First-principles data

RPBE//rev-vdW-DF2 run on WO2(CH3)Cl(ads) on W(110) (remark: the same calculation in rev-vdW-DF2 missed its lab check; some starts fell apart, so it may be short-lived) finished: formation energy E_f with respect to solid tungsten and gaseous CH4, HCl, H2O and H2 = -2.02 eV
RPBE//rev-vdW-DF2 run on splitting of adsorbed MoCl5 into adsorbed MoCl4 and one chlorine adatom on the silicon-terminated (10-11) plane of hexagonal MoSi2 (remark: this method puts whole depositions too far uphill; the surface itself rearranges) finished: reaction energy at infinite separation of the adsorbed species = -0.67 eV
RPBE//rev-vdW-DF2 run on Si3H8(a) → SiH3SiH2(a) + SiH3(a) at the Si-terminated WSi2(112) surface, tetragonal polymorph finished: apparent activation energy relative to the gas-phase reactant = 1.01 eV
r²SCAN-D4//ωB97X-D3(BJ) run on the gas-phase dissociative electron attachment e⁻ + Mo(SiMe3)F5 → MoF5⁻ + SiMe3 (remark: not checked against measurements; the neutral has a lower form) finished: thermochemical threshold Eth(0 K) = -1.36 eV
DD-PBE0 run on (O2)_i in amorphous In–Ga–Zn–O (In:Ga:Zn = 5:1:6), site next to a void, relaxing at q = 0 to triplet O2 with no O–metal bonds, Fermi level at the CBM, referenced to gas-phase O2 (remark: a learned potential made the glass; not checked against measurements, and a related check on crystals missed; without dispersion; one site in one model) finished: formation energy in charge state 0 = 0.78 eV, formation energy in charge state -1 = -0.24 eV, formation energy in charge state -2 = -0.28 eV
r²SCAN+rVV10//rev-vdW-DF2 run on an adlayer of CN on Al-terminated RuAl(100), 1.07 nm² cell (remark: not checked against measurements; the surface itself rearranges; at best metastable in rev-vdW-DF2; may be far too high, as forms that rebuild the surface were set aside) finished: adlayer energy of formation normalized per adsorbate, 11.2 adsorbates per nm², reference gases CH4, NH3 and H2 = 2.94 eV
rev-vdW-DF2//r²SCAN+rVV10 run on (2×1)-reconstructed Si(001) slab with the remaining surface sites capped by H atoms, reaction Si3H8(g) → Si3H7* + H* (dissociative adsorption) at the two atoms of one dimer (bare Si and bare Si), A_cell = 2.36 nm² (remark: r2SCAN+rVV10 missed its lab check on barriers) finished: transition-state energy above the adsorbed reactants = 0.12 eV, energy of the transition state with respect to the infinitely separated reactants = -0.52 eV, backward energy barrier = 1.97 eV, overall activation energy (maximum energy increase from any state to any later state) = 0.12 eV
DD-PBE0 on HSE06 geometries run on bixbyite In2O3 (Ia-3), interstitial F next to interstitial H, charge +1, spin 1/2, about C1 symmetry, nucleus: In with 6 O at 2.10 to 2.22 Å, 2.22 Å from the atom with the most spin (remark: the defect's images may have set the spin's place; the isotropic part lacks core polarization) finished: Fermi contact hyperfine parameter a of ¹¹⁵In = -223 MHz, ¹¹⁵In dipolar hyperfine coupling T (A∥ = A_iso + 2T) = 6.00 MHz
PBEsol + Landauer transport run on the Σ3 (11-1)/(-1-15)[1-10] asymmetric tilt grain boundary in CsCl-type IrAl (remark: the same calculation in r2SCAN missed its lab check on pure metals' clean boundaries; may not be converged) finished: RA product = 7.74 fΩ m², mean electron reflectance with the (11-1) grain as the incident side = 71.6 %, mean electron reflectance with the (-1-15) grain as the incident side = 72.2 %, specific Landauer conductance (per unit area) = 0.09287 ×10¹⁵ S/m²
optB88-vdW//rev-vdW-DF2 run on the reaction CH3CN* + O* → CH2CN* + OH* on Ni(111) (remark: not checked against measurements) finished: reaction energy at infinite separation of the adsorbed species = 0.60 eV
transition-state theory on HSE06-D3(BJ)//r²SCAN+rVV10 run on amorphous SiO2 with 4.1×10¹⁴ OH/cm², reaction Ru(acac)2(CO)2 → Ru(acac)2(CO)* + CO (Ru(acac)2(CO)2 = bis(acetylacetonato)dicarbonylruthenium) at a full inhibitor layer of (dimethylamino)trimethylsilane (bound by SiMe3(NMe2) + H* → SiC3H9* + C2H7N; 2.8 per nm²), surface cell area 1.45 nm², p = 10 Pa (remark: not checked against measurements; a higher saddle may lie on the way; from a constrained structure, not a true saddle; one patch of a glass that a learned potential made; the separated products may be too high; the slab has a lower form; with estimated vibrations) finished: log₁₀ of the net reaction rate per surface site (s⁻¹) at 150 °C, side reactions ignored = -30.6, log₁₀ of the net reaction rate per surface site (s⁻¹) at 250 °C, side reactions ignored = -25.5, log₁₀ of the net reaction rate per surface site (s⁻¹) at 350 °C, side reactions ignored = -22.0
r²SCAN+rVV10 run on BF3 adsorbed on TiN(111), with a full layer of NH in the places of the next N, coverage 1.08 per nm², intact (remark: an idealized termination) finished: E_def(surface) = 1.19 eV, adsorbate strain energy (distortion/interaction analysis) = 1.97 eV, interaction energy (E_int) of the distorted fragments, adsorbate and surface = -4.03 eV, nonlocal dispersion contribution to the adsorption energy = -0.24 eV, ΔZPE_ads = 0.02 eV, harmonic wavenumber of the highest-frequency adsorbate mode = 1071 cm⁻¹